We ran r2SCAN on Li2FeO2 (11-1) [C2/m, No. 12] and found that its γ_surf is 0.57 J m-2. When AgInZrSe2S2 (001) [Imma, No. 74] is calculated with r2SCAN, the γ_surf is 0.38 J m-2. When the (20-1) surface of BeB6C [C2/m] is calculated with r2SCAN, the γ_surf is 2.47 J m-2. We ran r2SCAN on KCa2Ta3O10 (001) [P21/m, No. 11] and found that its γ_surf is 0.31 J m-2. When Li2CaRh2Ga2 (10-17) [R-3m, No. 166] is calculated with r²SCAN+rVV10, the γ_surf is 0.87 J m-2. When the (110) surface of Ruddlesden-Popper Ba2PbO4 [I4/mmm] is calculated with r2SCAN, the γ_surf is 0.76 J m-2. When the (111) surface of LiPt2Al [Fm-3m] is calculated with r2SCAN, the γ_surf is 1.51 J m-2. We ran r2SCAN on C40 WAl2 (10-10) and found that its γ_surf is 1.64 J m-2.